DFT results

the reaction Al(N(CH3)2)3* + TiI4* → Al(N(CH3)2)3I* + TiI3* on Al-terminated γ-TiAl(110) / harmonic transition-state theory on optB88-vdW//rev-vdW-DF2 (remark: the same calculation in rev-vdW-DF2 missed its lab check on barriers; the program warned about an electronic state; close to its periodic image, so may depend on the cell's size) / 300 °C reverse rate constant per site at unit coverages, log10(k/s⁻¹) 3.9
the reaction CH3CH2OH* + F* → CH3CH2O* + HF* on Ru(0001) / harmonic transition-state theory on optB88-vdW//rev-vdW-DF2 (remark: the same calculation in rev-vdW-DF2 missed its lab check on barriers) / 300 °C reverse rate constant per site at unit coverages, log10(k/s⁻¹) 11.4
elementary step NH$_{2}$(ads) + O(ads) → NH(ads) + OH(ads) on CsCl-type RuSi(110) with Ru/Si termination / harmonic transition-state theory on r²SCAN+rVV10//rev-vdW-DF2 (remark: the same calculation in rev-vdW-DF2 missed its lab check on barriers) / 300 °C reverse rate constant per site at unit coverages, log10(k/s⁻¹) 8.1
surface decomposition of SiH$_{2}$Br$_{2}$* to SiH$_{2}$Br* + Br* on the Si termination of tetragonal-phase MoSi$_{2}$(112) / harmonic transition-state theory on RPBE//rev-vdW-DF2 / 300 °C reverse rate constant per site at unit coverages, log10(k/s⁻¹) -1.6 / log10 of the fraction of gas-phase collisions with the surface that lead to reaction at 300 °C -8.7